According to r2SCAN+rVV10, Ti7WN8 (space group #225) has an atomic volume of 9 Å³ per atom.